low-density a-SiO2, reaction Si-O + HF → Si-F + H-O of one molecule with one Si-O bond, lowest found in a search over such bonds / PBE0-D3(BJ) on r²SCAN+rVV10 geometries (remark: barely checked against measurements; the glass is a bond-switching model; probably about 0.2 eV too low, to judge by coupled cluster on molecules; the attacked bond doesn't fully break) / transition-state energy relative to the gas-phase molecule and pristine glass 0.49 eV
bare W(110), reaction HfCp(NMe2)3 → C11H22HfN3* + H* (by C-H scission; HfCp(NMe2)3 = (cyclopentadienyl)tris(dimethylamido)hafnium) at a full inhibitor layer of trimethylamine (bound by NMe3 → C3H8N* + ½ H2; 3.4 per nm²), 1.48 nm² cell / r²SCAN+rVV10 (remark: not checked against measurements; the inhibitors move aside, over an unknown barrier) / E_TS relative to the separated reactants 0.90 eV / activation energy from the adsorbed state 1.67 eV / ΔE_TS, inhibited minus uninhibited surface, each at its best site 4.11 eV
non-crystalline HfO2 with 6.7 surface OH groups per square nanometer, reaction O-H* + HfCp2Cl2 → O-Hf(C5H5)Cl2* + CpH (HfCp2Cl2 = dichlorobis(cyclopentadienyl)hafnium) at a full inhibitor layer of bis(dimethylamino)dimethylsilane (bound by SiMe2(NMe2)2 + H* → SiC4H12N* + C2H7N; 1.7 per nm²), less one molecule per cell,, 1.19 nm² cell / rev-vdW-DF2//r²SCAN+rVV10 (remark: not checked against measurements; from a constrained structure, not a true saddle; one patch of a glass that a learned potential made) / E_TS relative to the separated reactants 1.10 eV / activation energy from the adsorbed state 2.28 eV / ΔE_TS, inhibited minus uninhibited surface, each at its best site 1.52 eV
clean (0001) surface of ruthenium, reaction RuO4 → RuO4* (between the inhibitors) at a full inhibitor layer of butylphosphonic acid (bound by BuPO3H2 → PC4H10O3* + ½ H2; 5.7 per nm²), less one molecule per cell,, 1.57 nm² cell / r²SCAN+rVV10 (remark: not checked against measurements; other bonds change too; the reference layer relaxed to a lower form; the top may be a constrained point on the way into the layer) / E_TS relative to the separated reactants -1.41 eV
a-Si3N4 with 4.3 NH2/nm² and 4.3 NH/nm², reaction N-H* + RuCpEt(CO)2 → N-RuEt(CO)2* + CpH (RuCpEt(CO)2 = dicarbonyl(cyclopentadienyl)(ethyl)ruthenium) at a full inhibitor layer of acetylacetone (enol) (bound by Hacac + NH2* → C5H7O2* + NH3; 3.4 per nm²), less one molecule per cell,, 1.16 nm² cell / ωB97M-V//r²SCAN+rVV10 (remark: not checked against measurements; an unconfirmed saddle; its edge-sharing tetrahedra may be unusually reactive; one patch of a glass that a learned potential made; the slab has a lower form) / E_TS relative to the separated reactants 2.04 eV / activation energy from the adsorbed state 2.97 eV / ΔE_TS, inhibited minus uninhibited surface, each at its best site 0.77 eV
amorphous Al2O3 with 7.2 OH per nm², reaction CoCp(CO)2 → Co(CO)2* + C5H5* (CoCp(CO)2 = dicarbonyl(cyclopentadienyl)cobalt), 1.11 nm² cell / optB88-vdW//r²SCAN+rVV10 (remark: r2SCAN+rVV10 missed its lab check on barriers; a higher saddle may lie on the way; one patch of a glass that a learned potential made; other bonds change too; the saddle covers only part of the step; the slab has a lower form) / E_TS relative to the separated reactants 1.28 eV
clean TiN (100) facet, reaction [C4H9S]* + Mo(C6H6)2 → [C4H9S]Mo(C6H6)* + C6H6 at a full inhibitor layer of butanethiol (bound by BuSH → C4H9S* + ½ H2; 5.6 per nm²), less one molecule per cell,, 1.78 nm² cell / rev-vdW-DF2//r²SCAN+rVV10 (remark: not checked against measurements; a structure isn't fully relaxed; from a constrained structure, not a true saddle; the reference layer relaxed to a lower form) / E_TS relative to the separated reactants 3.23 eV